When RuSi2 [Fm-3m] (on the lattice of CoSi2) is calculated with r2SCAN, the density of states within about 0.2 eV of the Fermi energy is 0.557 states/eV per atom and the mean carrier speed at the Fermi energy is 6.819 10⁵ m/s.
When tetragonal CuSn2ZnO4 [No. 99] is calculated with PBE+D3(BJ), the crystal density is 5.613 g/cm3, the average nearest-neighbor distance is 2.055 Å, the unit cell dimension a is 3.877 Å, the c-axis length is 8.469 Å and the average nearest-neighbor distance at the 4-coordinate Cu site is 1.970 Å.